First-principles data

AM05 predicts that Li5AgSb2O8 (space group P-4) has an E_form of -1.42 eV per atom.
DFT-r2SCAN gives RbYSTe (space group R3m) an E_form of -1.89 eV per atom.
DFT-PBEsol gives Hf3TiGa4Sb4 (space group I4mm) an E_form of -0.38 eV per atom.
DFT-r2SCAN gives Al3GaSe2S2 (space group Pm) (remark: doubtful: it includes the strain energy of another functional's geometry) an E_form of -0.88 eV per atom.